{"formula": "adsorbed CF on the Si0.5Ge0.5(100)-2×1 surface with singly H-terminated dimers (one H per dimer atom)", "case": "coverage 0.82 per nm², reacted: CHF (with H from the surface, on Ge and Si)", "xc": "ωB97M-V//r2SCAN+rVV10", "remark": "not checked against measurements; one random arrangement of the alloy", "ΔE_ads, reactive, from the gas phase (exothermic < 0) [eV]": -3.67}
{"formula": "an isolated pair of neutral Ru and Au atoms", "case": "lowest electronic state found", "xc": "scalar-relativistic r2SCAN", "highest occupied orbital eigenvalue ε_H at 0.9 Å [eV]": -4.76, "highest occupied orbital eigenvalue ε_H at 1 Å [eV]": -4.90, "highest occupied orbital eigenvalue ε_H at 1.1 Å [eV]": -5.07, "highest occupied orbital eigenvalue ε_H at 1.2 Å [eV]": -4.95, "highest occupied orbital eigenvalue ε_H at 1.3 Å [eV]": -4.41, "highest occupied orbital eigenvalue ε_H at 1.4 Å [eV]": -4.32}
{"formula": "gas-phase dissociative electron attachment e⁻ + SiMe3(acac) → SiMe2(acac) + CH3⁻", "case": "acac: acetylacetonato", "xc": "r2SCAN-D4//ωB97X-D3(BJ)", "remark": "not checked against measurements", "0 K thermochemical threshold energy [eV]": 1.65}
{"formula": "the aqueous cleavage of the Si-C bond of Si(CH2SiH3)F2-CH2SiH3 (a cluster model of SiC or SiCO) by acid hydrolysis with H3O⁺", "case": "3 further explicit waters, etchant at 1 mol/L, direct path with no adduct", "xc": "ωB97M-V/C-PCM//B3LYP-D4", "remark": "this method missed its lab check; the change with temperature is unreliable; probably too high, as the hydronium must stay beside the bond", "log10(k_Eyring/s⁻¹) per bond at 80 °C with 1 mol/L etchant": -16.7, "log10(k_Eyring/s⁻¹) per bond at 160 °C with 1 mol/L etchant": -12.9}
{"formula": "Sn(OH)3-NHSn(OH)3 + H2O reaction (aq, Sn–N cleavage, cluster model of oxidized Sn nitride surface)", "case": "3 further explicit waters, in pure water, hydrolysis", "xc": "r2SCAN-D4/SMD//B3LYP-D4", "remark": "this method missed its lab check; the change with temperature is unreliable; the metal has fewer neighbors than in many solids, so may react far more easily than its film; the metal may hold too few waters; ωB97M-V's barriers on metals are below measured ones; forms with a further bridge, which can be much lower, were left out", "log10 of the pseudo-first-order Eyring rate constant per bond in s⁻¹ at 80 °C in pure water": 4.7, "log10 of the pseudo-first-order Eyring rate constant per bond in s⁻¹ at 160 °C in pure water": 6.3}
{"formula": "an interstitial O2 molecule in amorphous In-Zn oxide (In:Zn = 1:3)", "case": "at a site beside a void where it rests at charge -1 as a superoxide ion, with O bonded to Zn at 2.15 Å, Zn at 2.31 Å, and O bonded to Zn at 2.06 Å, Zn at 2.21 Å, Fermi level at the conduction band minimum, against O2 gas", "xc": "HISS", "remark": "a learned potential made the glass; not checked against measurements, and a related check on crystals missed; without dispersion; one site in one model", "formation energy in charge state -1 [eV]": 0.11, "formation energy in charge state -2 [eV]": -0.56}
{"formula": "SiClI(a) → SiI(a) + Cl(a) on the Si-terminated (110) face of Mo3Si", "xc": "optB88-vdW//rev-vdW-DF2", "remark": "the same calculation in rev-vdW-DF2 missed its lab check", "reaction barrier measured from the adsorbed reactant [eV]": 0.51}
{"formula": "α-cristobalite SiO2(101) with OSiMe3 and OH coverages of 2.4 and 2.4 nm⁻²", "case": "F atom (bonded to C of the surface; accepting an H bond from O) of reacted F2 (split into F (on Si) and CH3F (with CH3 from the slab, with no bond to the surface)), coverage 0.61 per nm²", "xc": "PBEsol ΔSCF on r2SCAN+rVV10 geometries", "remark": "not checked against measurements; one of several forms of this termination; other products may be lower", "chemical shift ΔE_b of the fluorine 1s binding energy relative to fluorine bonded to fluorine in F2 vapour [eV]": -5.12}